{"formula": "reaction Ru(PhEt)(chd)* + O* → Ru(cyclo[C(CHCH3)CHCHCHCHCH])(chd)* + OH* on Ru(0001) precovered with 7.5 O per nm²", "case": "1.59 nm² cell, PhEt: ethylbenzene, chd: 1,3-cyclohexadiene", "xc": "rev-vdW-DF2", "C-H distance in the transition state (breaking bond) [Å]": 1.53, "H-O distance in the transition state (forming bond) [Å]": 1.12, "magnitude of the transition state's imaginary frequency (rigid slab) [cm-1]": 891, "net Bader charge on the adsorbate in the transition state [e]": -0.06, "zero-point correction to the forward barrier [eV]": -0.10}